Simulation summary

Co3Fe in P4/nmm | r²SCAN | formation energy -0.1 eV/atom
Ir2NiCr in I4/mmm | r²SCAN | states at Fermi level with spin-orbit coupling 0.95 per eV per atom | cohesive energy with spin-orbit coupling 5.32 eV/atom
AgSrBrCl2 in P2_1/m | r²SCAN+rVV10 | hole mass (along b) 1.6 m_e | hole mass (at 3° from [101]) 15 m_e
VLi4F7 in F-43m | HSE06 | calculated least direct gap 3.79 eV
IrCuZn2 in Pmmn | r²SCAN | colour CIELAB (L*) 82 | colour CIELAB (a*) 1 | colour CIELAB (b*) 8 | colour CIELAB (C*) 8
AgTaP4O13 in P2_12_12_1 | r²SCAN | gap slope with pressure 7.3 meV/GPa | calculated gap slope with log volume -0.24 eV | hydrostatic bulk modulus 33.1 GPa
W2Y2O9 in Pbcn | r²SCAN | r2SCAN gap without the coupling 2.79 eV
Au2SbTe in R3m | r²SCAN | formation energy 0.0 eV/atom
La2MgPd3P4 in P-4m2 | r²SCAN | quadrupole coupling size (Mg) 0.276 MHz | highest NQR line (Mg) 0.083 MHz
SrFeOsO6 in P312 | r²SCAN+U | resistivity times mean free path along worst axis 187 ×10⁻¹⁶ Ω m² | spin polarisation of current -100 %
ZnHgKF6 in P-31c | r²SCAN | volume 17 Å³/atom
InLa in P4/mmm | r²SCAN (remark: metallic, and in good metals electrons carry most of the heat) | bulk over shear modulus 2.32 | longitudinal sound speed 3.29 km/s | transverse sound speed 1.72 km/s | mean sound speed 1.92 km/s | Debye temperature 183 K | minimum lattice thermal conductivity 0.38 W/(m K)
Zn2Au2La in I4/mmm | r²SCAN | bulk modulus 93 GPa
MgY2BaO5 in Immm | r²SCAN | electron effective mass 0.77 m_e
RuHfC in P-62m | r²SCAN | reflectance (450 nm) 50 % | reflectance (550 nm) 50 % | reflectance (633 nm) 47 % | reflectance (650 nm) 46 %
GaNi5Mg2B2 in P4/mbm | r²SCAN | plasma frequency 3.85 eV | rms Fermi velocity 3.03 ×10⁵ m/s | resistivity times mean free path 12.3 ×10⁻¹⁶ Ω m² | lowest plasma frequency 2.90 eV | highest plasma frequency 5.25 eV | resistivity times mean free path along best axis 7.99 ×10⁻¹⁶ Ω m²
TaCa7Si2N9 in P2_1/m | r²SCAN | formation energy -1.4 eV/atom
RbYScBr6 in P-31c | HSE06 | sizes of the largest moments within atomic spheres (Sc) 0.69 μB
ZnErCsSe3 in Cmcm | r²SCAN+rVV10 | hole mass (along a) 0.26 m_e | hole mass (along c) 1.9 m_e | hole mass (along b) 4.6 m_e
AuAgMg3 in C2/m | r²SCAN | interband ε2 (3 eV) 5.2 | interband ε2 (5 eV) 2.1
InPt2Ge in Pbcm | r²SCAN | electrons per atom (filled shells, Pt 5d) 9.0 | band centre from the Fermi level (filled shells, Pt 5d) -3.87 eV | electrons per atom (filled shells, In 5s) 1.2 | band centre from the Fermi level (filled shells, In 5s) -5.94 eV | electrons per atom (filled shells, In 5p) 1.9 | band centre from the Fermi level (filled shells, In 5p) -3.92 eV
Cu3AgS2 in Ibam | r²SCAN | shear modulus 6.2 GPa | Young's modulus 17.8 GPa | Poisson ratio 0.45 | density 5.28 g/cm³ | hydrostatic bulk modulus 49.3 GPa | universal anisotropy index 1.8
Cs2HPO4·2H2O in P21/c | r²SCAN | energy above hull 0.0 meV/atom | cohesive energy 4.11 eV/atom | density 3.47 g/cm³
TiCoB in Pnma | r²SCAN | states at the Fermi level per eV per atom of its element (Ti 3d) 0.64 | states at the Fermi level per eV per atom of its element (Co 3d) 0.63 | states at the Fermi level per eV per atom of its element (B 2p) 0.26